Computed values

## isolated neutral S–I diatomic system, positive sign corresponds to δ+ on I, lowest electronic state obtained
scalar-relativistic r2SCAN results
dipole moment with the atoms 1.2 Å apart: -0.23 D
dipole moment with the atoms 1.3 Å apart: -0.15 D
dipole moment with the atoms 1.4 Å apart: 0.08 D
dipole moment with the atoms 1.5 Å apart: 0.38 D
dipole moment with the atoms 1.6 Å apart: 0.67 D
dipole moment with the atoms 1.8 Å apart: 1.12 D

## wurtzite GaN with Mg on 4.17% of the cation sites and Ti on 4.17% of the cation sites, stress-free, one quasi-random Ga44Mg2Ti2N48 cell
DFT-LDA results
remark: not checked against measurements
κ⊥ (static, perpendicular to c, fixed strain): 10.06
εzz (static, z ∥ c) at constant strain: 11.25

## sapphire (alumina), substitutional bromine on the oxygen site (Br_{O}), total magnetization (μB): 0 for q = +5, 1 for q = +4
DD-r2SCAN results
remark: it has rearranged away from the named sites; one charge is never the lowest (negative U); an unsure charge correction; such values missed their lab check
vertical emission energy for radiative electron capture at charge state +5: 5.73 eV
vertical photoionisation energy for hole release from charge state +5: 4.42 eV

## aqueous-phase conversion of [VO2(OH)2]⁻ to [VO2(C3H2O4)(H2O)]⁻ by C3H4O4 with release of H2O, ligand, in any protonation state: malonate
r2SCAN-D4/SMD//B3LYP-D4 with no outer waters results
remark: not checked against measurements, and ωB97M-V/SMD's mean absolute error on binding constants is 8.1 log units
log_10 K (25 °C): 2.2

## stepped 4H-SiC(000-1) surface with bilayer steps, H-terminated except at the reaction site, reaction C2H4(g) → C2H4* (addition to dangling bonds; one C atom bonds to each site) at an atom of a step's edge and a top atom bonded to it (bare Si and bare C), 2.62 nm² simulation cell
r2SCAN+rVV10 results
TS distance between the C and Si atoms that become bonded: 2.46 Å
d(C–C) at the TS (bond formed): 2.77 Å
lower bound on the TS imaginary frequency: 158 cm^-1

## amorphous In-Ga oxide (In:Ga = 1:2), Ga atom (neighbours O at 1.83, 1.85, 1.94 and 2.15 Å; H at 1.67 Å; nearest metal Ga at 2.90 Å; 1.64 Å from the defect) at an O vacancy holding two H (charge 0; as two H on metals; the missing O was bonded to 4 Ga; nearest metals Ga at 1.6 Å, Ga at 2.1 Å, Ga at 2.3 Å, Ga at 2.3 Å and Ga at 3.2 Å)
r²SCAN results
remark: not checked against measurements; a learned potential made the glass; with the core hole its sign may differ
Ga 1s BE shift (initial state only) vs. mean Ga BE of the defect-free film: -0.02 eV
initial-state contribution to the Ga 1s binding energy shift, referenced to the same atom with no defect present: 0.04 eV

## amorphous InGaZnO4, O atom (bonded to 2 In, 1 Ga and 1 Zn; 2.93 Å from the defect) at an O vacancy (charge 0; the missing O was bonded to 3 In and 1 Ga; nearest metals In at 1.5 Å, In at 2.1 Å, Ga at 2.5 Å, In at 2.8 Å and Ga at 3.5 Å)
r²SCAN results
remark: such values missed their lab check; a learned potential made the glass
nuclear quadrupole coupling constant C_Q of ¹⁷O: 4.51 MHz
quadrupolar asymmetry parameter ηQ: 0.41

## gas-phase dissociation Hthd⁺ → (CH3)3CC(O)CHC(OH)C(CH2)(CH3)2⁺ (rearranged) + H, parent molecule: 2,2,6,6-tetramethyl-3,5-heptanedione (enol)
ωB97M-V//ωB97X-D3(BJ) results
remark: not checked against measurements
D(0 K): 1.16 eV

## gas-phase dissociation SiF4(thf) → SiF3(thf) + F, thf: tetrahydrofuran
r2SCAN-D4//ωB97X-D3(BJ) results
remark: not checked against measurements
bond dissociation energy at 0 K: 6.70 eV

## the gas-phase dissociation AlCl(OiPr) → Al(OiPr) + Cl
B2GP-PLYP-D3(BJ)//ωB97X-D3(BJ) results
remark: not checked against measurements
bond dissociation energy at 0 K: 2.97 eV

## formation of SiN(C(CH3)(NCH3))(CH3)* and I* from SiIN(C(CH3)(NCH3))(CH3)* on the Si-terminated (011) facet of RhSi in the MnP structure (indexed with b < a < c)
r2SCAN+rVV10//rev-vdW-DF2 results
remark: not checked against measurements
reaction energy with each species adsorbed separately: 0.02 eV

## Ni(111) surface reaction cyclo[CH2CH2CH2CHCHCH]* → 1,3-cyclohexadiene* + H*, chd: 1,3-cyclohexadiene
harmonic transition-state theory on optB88-vdW//rev-vdW-DF2 results
remark: the same calculation in rev-vdW-DF2 missed its lab check on barriers
log10 of the forward rate constant in s⁻¹ at 200 °C: 7.4
log10 of the forward rate constant in s⁻¹ at 300 °C: 8.4
log10 of the forward rate constant in s⁻¹ at 400 °C: 9.1
common logarithm of the rate constant of the back reaction in s⁻¹ per site, at 300 °C and unit coverages: 7.0